First-principles data

With DD-PBE0 on HSE06 geometries, we obtain for the (H_i + Li_Al) complex in AlN (charge +1, spin 1, about Cs symmetry, nucleus: Al with 4 N at 1.87 to 1.90 Å, 1.9 Å from the atom with the most spin, mean of 4 alike) (remark: the ground state is unsure; the isotropic part lacks core polarization) a ²⁷Al isotropic hyperfine coupling constant of -13.9 MHz and a ²⁷Al anisotropic hyperfine constant b (A∥ = a + 2b) of 0.55 MHz.
With r2SCAN ΔSCF on HSE06 geometries, we obtain for a C atom (bonded to 3 Si at 1.79 to 1.80 Å; 2.3 Å from the defect's centre; 1.0 Å into the 4H-SiC from the interface at the Si face (0001) of 4H-SiC) at a Si vacancy with added 3 H (charge -1; 3.4 Å into the 4H-SiC from the interface at the Si face (0001) of 4H-SiC) in a stack of SiO2 on the {0001} faces of 4H-SiC (remark: atoms' shifts narrowly missed their lab check; one small model of the interface) a C 1s XPS chemical shift from the mean binding energy in the defect-free 4H-SiC interior of -1.85 eV.